## N dopant at the O site of amorphous In-Zn-O with cation ratio In:Zn = 1:2, at an O site originally bonded to Zn at 1.92 Å, Zn at 1.99 Å, Zn at 2.08 Å, In at 2.10 Å
HISS results
remark: a learned potential made the glass; not checked against measurements, and a related check on crystals missed; a single hole may be bound too weakly; one site in one model
effective correlation energy U: -1.36 eV

## TiCpCl3 adsorbed on Al-terminated γ-TiAl(110)
optB88-vdW//rev-vdW-DF2 results
remark: the same calculation in rev-vdW-DF2 missed its lab check
adsorption energy E_ads (negative = bound): -1.08 eV
formation energy taking Ti(s), CH4(g), HCl(g) and H2(g) as the reference states: -0.18 eV